ordered CdTe₀.₅Se₀.₅ (#8), +3% strain along [010], no Poisson relaxation by r²SCAN → directional harmonic mean hole mass ⟨1/mh*⟩⁻¹ 0.233 m₀, total energy per atom referenced to zero strain 5.088 meV atom⁻¹, σ_uniaxial (tensile > 0) 1.879 GPa
InSc₂Y₃N₆ (#10) by GGA-PBEsol → directional harmonic mean hole mass ⟨1/mh*⟩⁻¹ 0.374 m₀
Hg₂CdTe₃ (#5), +1.5% strain along [100], no Poisson relaxation by GGA-PBEsol → directional harmonic mean hole mass ⟨1/mh*⟩⁻¹ 0.524 m₀, total energy per atom referenced to zero strain 1.046 meV atom⁻¹, σ_uniaxial (tensile > 0) 0.720 GPa
YGa₂B₃N₆ (#156) by TPSS → directional harmonic mean hole mass ⟨1/mh*⟩⁻¹ 0.595 m₀
ordered Sc₀.₅Al₀.₅N (#8), +1.5% uniaxial deformation along [001] by r²SCAN (remark: doubtful) → directional harmonic mean hole mass ⟨1/mh*⟩⁻¹ 2.132 m₀
ordered Ca₀.₅Sr₀.₅HfO₃ (#38) by GGA-PBEsol → directional harmonic mean hole mass ⟨1/mh*⟩⁻¹ 1.265 m₀
SnGeO2 (Cm) by rev-vdW-DF2 → directional harmonic mean hole mass ⟨1/mh*⟩⁻¹ 1.093 m₀
GeSi2O6 (C222) by vdW-DF-cx (remark: doubtful) → directional harmonic mean hole mass ⟨1/mh*⟩⁻¹ 2.646 m₀